Calculated properties

monoclinic hafnium dioxide in P21/c, B interstitial (B_i), charge -1, atom: O with 1 B at 1.41 Å and 3 Hf at 2.12 to 2.27 Å, 1.4 Å from the defect by DFT (r2SCAN) => net Bader charge on O in the ground state -1.51 e, change in O Bader charge relative to the perfect crystal -0.22 e
α-cristobalite SiO2(101) with 4.9 single silanols per nm², surface O atom (bonded to Si, and to Hf of the adsorbate; 0.3 Å below the adsorbate-free surface's top heavy atom) beside reacted Hf(OiPr)4 (turned into C12H29HfO4 (with H from the slab, on O)), coverage 0.61 per nm² by r2SCAN on r2SCAN+rVV10 geometries (remark: other products may be lower) => net Bader charge of the oxygen atom in the ground state -1.51 e, Q_Bader of O (final state, incl. core-hole charge) -0.85 e
alpha-aluminium oxide in R-3c, Ge-O pair (Ge_Al–O_i), net charge -1 e by DFT (r2SCAN) => average partial charge from Bader analysis of 2 oxygen atoms 5.1 Å away from the defect center -1.67 e
uncovered (111) face of iridium, O atom (bonded to C, and to Ir of the surface) of intact adsorbed COS, θ = 0.98 nm⁻² by r2SCAN on r2SCAN+rVV10 geometries (remark: at best metastable, as a reacted form is lower) => net Bader charge of the oxygen atom in the ground state -1.10 e, Q_Bader of O (final state, incl. core-hole charge) -0.72 e, number of electrons gained by the adsorbate on core-hole formation from Bader analysis, which overestimates the charge transfer 0.76
InGaZnO4 in P2/m, Mg on Zn's site next to Zn on Ga's site, Ga and Zn ordered in rows, charge -1, atom: O with 1 Ga at 1.85 Å, 1 Mg at 1.94 Å and 2 Zn at 1.95 to 2.34 Å, 1.9 Å from the defect by DFT (r2SCAN) => net Bader charge on O in the ground state -1.38 e, change in O Bader charge relative to the perfect crystal -0.08 e